[PBEsol, from the optical spectrum] Pb3Zn17S17 in P3m1, wavelength: 555, thickness: 200: intraband plasma energy ħω_p = 2.04 eV
[r2SCAN, of the electrons alone, at long wavelengths] sofiite (Zn2SeO3Cl2): refraction index = 1.769, optical anisotropy Δn = 0.028 [measured: refractive index = 1.726 (sophiite, at 589 nm, middle principal value)]